First-principles data

- silicon carbide (No. 194): revPBE (remark: doubtful: it includes the strain energy of another functional's geometry) energy of formation 0.53 eV per atom [expt.: SiC (β, cubic, F-43m): formation enthalpy = -65.3 kJ/mol (298 K)]
- TiSi2O6 (C2), +1.5% biaxial strain in the (001) plane, other dimensions held: r2SCAN calculated smallest direct gap 4.565 eV
- Al2PAs (Cm): PBEsol energy of formation -0.50 eV per atom
- LaSb3O8 (No. 8): HSE06@PBE calculated smallest direct gap 3.564 eV